Calculated properties

## SrBi2ZrO6 [R3]
r2SCAN shifted to the HSE06 gap with spin–orbit coupling results
RI (long-wavelength limit): 2.27
high-frequency dielectric constant ε∞: 5.15
real part of the complex refractive index at 589 nm: 2.38
birefringence Δn at long wavelengths: 0.071
refractive-index anisotropy at 589 nm: 0.093
constringence: 15

## RbLiNd2Mo4O16 [C2/c]
r2SCAN shifted to the HSE06 gap results
RI (long-wavelength limit): 2.03
high-frequency dielectric constant ε∞: 4.14
real part of the complex refractive index at 589 nm: 2.08
birefringence Δn at long wavelengths: 0.037
refractive-index anisotropy at 589 nm: 0.040
constringence: 29

## Ba3SrIrO6 [R-3c]
r2SCAN shifted to the HSE06 gap results
RI (long-wavelength limit): 2.22
high-frequency dielectric constant ε∞: 4.92
real part of the complex refractive index at 589 nm: 1.88
birefringence Δn at long wavelengths: 0.142
refractive-index anisotropy at 589 nm: 0.272
direct absorption edge (α = 1 μm⁻¹): 1.50 eV

## RbTcHCl6 [P1]
r2SCAN+rVV10 shifted to the HSE06 gap results
RI (long-wavelength limit): 1.95
high-frequency dielectric constant ε∞: 3.81
real part of the complex refractive index at 589 nm: 2.04
birefringence Δn at long wavelengths: 0.187
refractive-index anisotropy at 589 nm: 0.223
constringence: 13

## CeYAl2O6 [Imm2]
r2SCAN+U shifted to the HSE06 gap results
RI (long-wavelength limit): 1.94
high-frequency dielectric constant ε∞: 3.76
real part of the complex refractive index at 589 nm: 1.96
birefringence Δn at long wavelengths: 0.036
refractive-index anisotropy at 589 nm: 0.037
constringence: 54

## BaMgCdF6 [Imma]
r2SCAN shifted to the HSE06 gap results
RI (long-wavelength limit): 1.51
high-frequency dielectric constant ε∞: 2.28
real part of the complex refractive index at 589 nm: 1.52
birefringence Δn at long wavelengths: 0.016
refractive-index anisotropy at 589 nm: 0.016
constringence: 83

## LiMnAlF6 [P-31c]
r2SCAN+U shifted to the HSE06 gap results
RI (long-wavelength limit): 1.43
high-frequency dielectric constant ε∞: 2.04
real part of the complex refractive index at 589 nm: 1.43
birefringence Δn at long wavelengths: 0.004
refractive-index anisotropy at 589 nm: 0.004
constringence: 110

## Cs2AmCl4 [I4/mmm]
r2SCAN+rVV10 shifted to the HSE06 gap results
RI (long-wavelength limit): 1.73
high-frequency dielectric constant ε∞: 2.98
real part of the complex refractive index at 589 nm: 1.90
birefringence Δn at long wavelengths: 0.061
refractive-index anisotropy at 589 nm: 0.233
direct absorption edge (α = 1 μm⁻¹): 2.05 eV

## Li2SrNpCl8 [P2/m]
r2SCAN+rVV10 shifted to the HSE06 gap results
RI (long-wavelength limit): 1.72
high-frequency dielectric constant ε∞: 2.96
real part of the complex refractive index at 589 nm: 1.75
birefringence Δn at long wavelengths: 0.058
refractive-index anisotropy at 589 nm: 0.065
constringence: 33

## CaMn(SeO4)2 [I-4m2]
r2SCAN+U shifted to the HSE06 gap results
RI (long-wavelength limit): 1.77
high-frequency dielectric constant ε∞: 3.15
real part of the complex refractive index at 589 nm: 1.80
birefringence Δn at long wavelengths: 0.089
refractive-index anisotropy at 589 nm: 0.092
constringence: 48

## Sr6Lu2Al4O15 [C2]
r2SCAN shifted to the HSE06 gap results
RI (long-wavelength limit): 1.78
high-frequency dielectric constant ε∞: 3.17
real part of the complex refractive index at 589 nm: 1.80
birefringence Δn at long wavelengths: 0.020
refractive-index anisotropy at 589 nm: 0.020
constringence: 50

## Cr3SeI4Cl3 [P3m1]
r2SCAN+U+rVV10 shifted to the HSE06 gap results
RI (long-wavelength limit): 2.43
high-frequency dielectric constant ε∞: 5.90
real part of the complex refractive index at 589 nm: 2.90
birefringence Δn at long wavelengths: 0.209
refractive-index anisotropy at 589 nm: 0.387
direct absorption edge (α = 1 μm⁻¹): 1.96 eV

## Rb3K2AuP2 [R-3m]
r2SCAN+rVV10 shifted to the HSE06 gap results
RI (long-wavelength limit): 2.42
high-frequency dielectric constant ε∞: 5.88
real part of the complex refractive index at 589 nm: 2.92
birefringence Δn at long wavelengths: 0.486
refractive-index anisotropy at 589 nm: 0.912
direct absorption edge (α = 1 μm⁻¹): 2.27 eV

## NaAlSe2 [C2/c]
r2SCAN shifted to the HSE06 gap results
RI (long-wavelength limit): 2.16
high-frequency dielectric constant ε∞: 4.68
real part of the complex refractive index at 589 nm: 2.26
birefringence Δn at long wavelengths: 0.013
refractive-index anisotropy at 589 nm: 0.021
constringence: 17

## BaSiSe3 [P21/c]
r2SCAN+rVV10 shifted to the HSE06 gap results
RI (long-wavelength limit): 2.18
high-frequency dielectric constant ε∞: 4.75
real part of the complex refractive index at 589 nm: 2.29
birefringence Δn at long wavelengths: 0.126
refractive-index anisotropy at 589 nm: 0.153
constringence: 15

## AmSb5O12 [R-3m]
r2SCAN shifted to the HSE06 gap results
RI (long-wavelength limit): 1.90
high-frequency dielectric constant ε∞: 3.59
real part of the complex refractive index at 589 nm: 1.92
birefringence Δn at long wavelengths: 0.016
refractive-index anisotropy at 589 nm: 0.015
constringence: 46